We ran DFT (PBEsol) on Zr2PtIrSi2 (space group Pmn21) and found that its formation energy from the elements is -1.21 eV per atom.
When ordered Cd0.2Zn0.8S0.6Te0.4 (space group R3m) is calculated with Stillinger-Weber (force field) (remark: without LO-TO splitting), the maximum zone-center phonon frequency (no LO-TO splitting) is 438 cm-1.
We ran HSE06 hybrid DFT on Y3AsTe2 (space group P-3m1) and found that its atomic volume is 27.4 Å³/atom.
We ran DFT (PBEsol) on MgSrAu2Zn2 (space group P-3m1) and found that its electrical resistivity at 300 K is 11.0 μΩ cm.